DFT results

Compound  Symmetry  System  Theory  Remark  Result
HfPd₂In  P4/mmm  -  r²SCAN  -  density of states within about 0.2 eV of the Fermi energy 0.463 states/eV per atom; average Fermi velocity 4.385 10⁵ m/s
AlB₅N₃P₃  Amm2  -  GFN1-xTB (tight binding)  -  density of states within about 0.4 eV of the Fermi energy 0.254 states/eV per atom
Pb₂Ga₂O₅  Immm  -  GW (G₀W₀@HSE06)  -  calculated lowest direct bandgap 3.926 eV
Ti₂BiSb₃  Fmm2  +1% equibiaxial strain in (001)  vdW-DF  -  calculated band gap 0.0 eV
GaAl₂BN₄  Imm2  -  HSE06  -  calculated lowest direct bandgap 4.058 eV
Al3B2P3As2  R3m  -  r²SCAN  doubtful  effective mass of electrons 0.38 mₑ
LaCoSb₂  P4/nmm  -  PBEsol  -  formation enthalpy -0.7 eV/atom
La₂Rh₂PdSn₃  Amm2  -  PBEsol  -  formation enthalpy -0.8 eV/atom
NaLi₂CrO₄  I4̄2m  external pressure of 10 GPa  HSE06  -  maximum spin magnetic moment on a single atom 0.978 μB
NaHSe  Cc  -  PET-OMAD-S (machine-learned potential)  -  atomic volume 24 A^3/atom
K₆TiV₂F₁₈  P3̄m1  -  r²SCAN  -  maximum spin magnetic moment on a single atom 0.970 μB
LiCuSO₄  I4̄  -  MACE-MPA-0 (machine-learned potential)  -  lowest zone-center optical phonon frequency (negative if imaginary) 84.80 cm^-1
Fe₂Pt₅Ni₂Si  P4/mmm  -  OFR2  doubtful  atomic volume 13 A^3/atom
Ti₃Rh₂NiGa₂Al  Amm2  -  SevenNet-0 (machine-learned potential)  -  lowest zone-center optical phonon frequency (negative if imaginary) 75.41 cm^-1
InBr₂I  P6₃/mmc  -  HSE06  -  stiffness matrix element C11 8.96 GPa; stiffness matrix element C12 6.72 GPa; stiffness matrix element C13 10.23 GPa; stiffness matrix element C33 22.80 GPa; stiffness matrix element C44 -0.23 GPa
Au₄Cu₄Ge  I4/mmm  -  PBEsol  -  bulk elastic modulus 153 GPa